Computed values

formula  symmetry  case  functional  remark  result
Ag2TeBr6  R-3  -  HSE  -  theoretical minimum direct band gap 2.98 eV
In3AlN4  Cm  (11-1) surface  r2SCAN+rVV10  -  specific surface energy 1.71 J/m^2
Ru8La3B6(110)  Fmmm, No. 69  -  r²SCAN  -  specific surface energy 2.01 J/m^2
NiV3Zr2  P63/mmc, No. 194  -  r²SCAN  -  shear modulus 52 GPa; E 139 GPa
Y2Zn7Al  P4mm  (112) surface  RPBE  -  RPBE adsorption energy of N -0.95 eV
Hf3ScN4  Pm-3m, No. 221  elements: metals  r²SCAN  -  lowest antisite pair formation energy 0.04 eV
Ga2GeSiSb2  P3m1  (01-11) surface  RPBE  on the GaSiSb side of (01−11), next to Si  DFT-RPBE energy of side-by-side CO2 dissociation products -0.29 eV
Mn3Ca2O8  C2/m, No. 12  -  r2SCAN+U+rVV10  -  ΔH_f -2.43 eV per atom
Th2CoC  Cmcm  (111) surface, no spin  r²SCAN  -  work function φ 2.97 eV
ZrH2As2O6(0001)  P-3m1, No. 164  -  r2SCAN+D4  -  ionization potential 6.42 eV
Sn2Mo(20-23)  P6222, No. 180  -  r²SCAN  -  specific surface energy 1.20 J/m^2
ε1-tricopper germanide  Pmmn, No. 59  -  r²SCAN  -  shear modulus 52 GPa; E 140 GPa
RhAsTe  P213  (100) surface  r2SCAN+rVV10  -  specific surface energy 1.17 J/m^2
CuNb4Si(102)  P4/mcc, No. 124  -  r²SCAN  -  work function φ 3.76 eV
GaCr3C2  P63/mmc, No. 194  no spin  r²SCAN  -  mass per unit volume 6.81 g/cm3; cohesive energy 4.67 eV per atom; total DOS at the Fermi energy 1.044 per eV per atom
γ-WFe2O6  -  -  HSE  -  theoretical minimum direct band gap 2.97 eV
Zr3Gd4O12  P-1, No. 2  -  HSE  -  theoretical minimum direct band gap 5.78 eV
ZnMg2K2O4  C2/c, No. 15  -  r²SCAN  -  shear modulus 36 GPa; E 90 GPa
Nb8CoCa7F48  P-1, No. 2  -  r²SCAN  the magnetic order is undecided  maximum local moment m_max 2.52 μ_B; magnetisation μ_0M 0.05 T; energy of the lowest non-ferromagnetic order relative to the ferromagnetic state -15 meV per magnetic atom
Au11Cu54  P-6, No. 174  -  r²SCAN  -  mass per unit volume 11.35 g/cm3; formation energy ΔE_cp relative to the most competing phases 59 meV per atom; cohesive energy 3.78 eV per atom; total DOS at the Fermi energy 0.30 per eV per atom
Ti5Te4(110)  I4/m, No. 87  -  r2SCAN+rVV10  -  specific surface energy 0.49 J/m^2
Sc2W3Ge4  Pnma  -  r²SCAN  -  ΔH_f -0.38 eV per atom
Co4Fe3Si  I4/mmm, No. 139  -  r²SCAN  -  mass per unit volume 7.99 g/cm3; formation energy ΔE_cp relative to the most competing phases 13 meV per atom; cohesive energy 4.99 eV per atom; total DOS at the Fermi energy 0.22 per eV per atom
In2Ba4Te2Se5  P4/mbm, No. 127  neutral vacancy on the Se sublattice  r²SCAN  -  change in net magnetic moment per vacancy 0.00 μ_B